crystal & symmetry & system & method & remark & result & experimental value \\
\hline
Cl6 K2 Mn1 Na1 & I4/m, tetragonal & - & HSE & - & theoretical maximum gap around the Fermi energy 1.946 eV; theoretical HOMO-LUMO gap 1.896 eV; highest spin moment of any atom 3.836 μ_B & - \\
Co1 Ta2 & I4/mcm, tetragonal & Pd_Co, 1 out of 8 & r²SCAN & - & ΔE_sub 0.26 eV & - \\
Au1 Sb4 Sn5(100) slab & I4/mmm, tetragonal & slab thickness = 4.2 Å & optB88-vdW & doubtful & DOS within ~0.2 eV of EF 0.506 states/eV per atom & - \\
Ga4NbVP2O16 & I-4 & - & r²SCAN & doubtful & hole conductivity effective mass (directional harmonic mean) 7.472 m₀ & - \\
LaCo2P2 & P4/nmm & (100) surface, 8.0 Å film & SOGGA & doubtful: it includes the strain energy of another functional's geometry & specific surface energy 1.54 J m⁻² & - \\
Ge3 La1 Ti1 & P6_3/mmc, hexagonal & Gd_La, 1 out of 6 & HSEsol & - & DOS within ~0.4 eV of EF 0.217 states/eV per atom; spin polarization near the Fermi level -0.14 %; net spin magnetization integrated over the cell 7.013 μ_B; highest spin moment of any atom 7.104 μ_B & - \\
Cu4 Hf3 Si4 & C2/m, monoclinic & Cu_Hf^0 (6-fold site), 33-atom supercell & r²SCAN & - & DOS within ~0.4 eV of EF 0.317 states/eV per atom & - \\
Pd2 Sc3 Zn1 & P4/mmm, tetragonal & - & r²SCAN-L & doubtful: it includes the strain energy of another functional's geometry & formation enthalpy -0.70 eV atom⁻¹ & - \\
Br4 Hg1 Na2 & Cmmm, orthorhombic & Hg_i^0, 28-atom supercell & r²SCAN+D3(BJ)-ATM & - & theoretical maximum gap around the Fermi energy 1.853 eV; theoretical HOMO-LUMO gap 0.723 eV & - \\
Ag1 Ba1 Bi1(100) slab & P4/nmm, tetragonal & slab thickness = 7.5 Å & r²SCAN & - & electron affinity (EA) 3.06 eV & - \\
Sr3CaAl8 & Cm & neutral Sr vacancy (next to 12 Al, 3 Ca and 1 Sr), 36-atom cell & r²SCAN-L & - & DOS within ~0.4 eV of EF 0.499 states/eV per atom & - \\
Ge3 Mo1 Si3 W2(110) slab & I4mm, tetragonal & slab thickness = 9.2 Å & r²SCAN & - & specific surface energy 2.03 J m⁻² & - \\
Br1 Cl3 I4 Zr4 & P1, triclinic & - & r²SCAN+D3(BJ) & - & hole conductivity effective mass (directional harmonic mean) 1.100 m₀; Hill shear modulus 15.01 GPa; modulus of elasticity (Hill average) 37.48 GPa; energy of mixing ΔE_mix (reference states: ZrICl and ZrIBr, both in space group Cm) 1.211 meV atom⁻¹; Poisson's ratio (Voigt–Reuss–Hill average) 0.248 & - \\
Br2 H12 Sr7 & P-6, hexagonal & V_Br^0 (23-fold site), 63-atom supercell & GGA-PBEsol & - & net spin magnetization integrated over the cell 1 μ_B; highest spin moment of any atom 0.015 μ_B & - \\
BaCuBiAs & P4/nmm & (100) surface, 6.5 Å film & LDA & doubtful: it includes the strain energy of another functional's geometry & specific surface energy 0.80 J m⁻² & - \\
B4 In1 P5 & Imm2, orthorhombic & Al_In, 1 out of 5 & r²SCAN+SOC & doubtful: it includes the strain energy of another functional's geometry & ΔE_sub -1.55 eV & - \\
Ga1 O8 Ru1 Sr4 & Cmmm, orthorhombic & V_Sr^0 (site 2 of 2), 28-atom supercell & HSE & not the ground state & theoretical maximum gap around the Fermi energy 1.164 eV; theoretical HOMO-LUMO gap 0.614 eV; net spin magnetization integrated over the cell 4 μ_B; highest spin moment of any atom 1.188 μ_B & - \\
Fe5 Ni1 Pd1 Pt1 & Pmm2, orthorhombic & V_Ni^0, 32-atom supercell & r²SCAN & doubtful: the average over energy may be far from the value at the Fermi level itself, and can even change the other way & DOS within ~0.4 eV of EF 0.665 states/eV per atom & - \\
As4 Be1 Sn2 Zn1(100) slab & I-4, tetragonal & slab thickness = 5.7 Å & HSE & - & theoretical bandgap energy 0.95 eV & - \\
polar orthorhombic zirconium oxide & - & - & HSE12s & - & theoretical maximum gap around the Fermi energy 5.796 eV; theoretical HOMO-LUMO gap 5.796 eV & ZrO2 (phase not stated): band gap 5.83 eV \\
Ir1 Ni1 Y2 & Fm-3m, cubic & V_Y^0, 32-atom supercell & optB88-vdW & - & DOS within ~0.4 eV of EF 0.518 states/eV per atom & - \\
Ca2PbI6 & P-31m & sheet, 1 layer & LDA & - & ionisation energy 6.70 eV & - \\
Co1 Fe1 Ni1 Pd1(110) slab & P4mm, tetragonal & slab thickness = 7.2 Å & GGA-PBEsol & - & net magnetization 1.45 μB per atom & - \\
Co4 In1 Se8 & I-4m2, tetragonal & P_Se (3-fold site), 1 out of 16 & LDA & doubtful: it includes the strain energy of another functional's geometry & ΔE_sub 0.34 eV & - \\
Hf2Au3 & P4/nmm & (100) surface, 8.8 Å film & GGA-PBEsol & - & specific surface energy 2.14 J m⁻² & - \\
In3 Mg3 Pt2 Rh1 & P31m, trigonal & In_Pt^0, 54-atom supercell, referenced to the pure elements & PET-OMAD-S (machine-learned potential) & - & formation enthalpy 1.23 eV & - \\
B1 Co2 Fe1(010) slab & Pnma, orthorhombic & slab thickness = 16.3 Å & HSE & - & theoretical bandgap energy 0.00 eV & - \\
Zr2Ni2Au & P4/mbm & - & EAM (force field) & doubtful: it relaxed to a cell whose proportions differ from the given one's by over 8% & Hill shear modulus 35.13 GPa; modulus of elasticity (Hill average) 97.48 GPa; C11 177.7 GPa; C12 110.5 GPa; C13 141.5 GPa; C33 162.4 GPa & - \\
Fe1 Ta5 & C2/m, monoclinic & - & GGA-PBEsol & - & aggregate compressional wave velocity VP 4.461 km/s; polycrystalline shear wave velocity 2.203 km/s; Debye temperature from elastic constants 290.1 K & - \\
Ti3 W4(0001) slab & R-3m, rhombohedral & slab thickness = 12.7 Å & BEEF-vdW & - & WF 4.71 eV & - \\
dimagnesium tricarbide(010) slab & C2/m, monoclinic & slab thickness = 11.6 Å & HSE03 & - & electron affinity (EA) 2.21 eV & - \\
Al1 Hf3 N1 & Cmcm, orthorhombic & Bi_Hf (15-fold site), 1 out of 18 & GGA-PBEsol & - & ΔE_sub 3.11 eV & - \\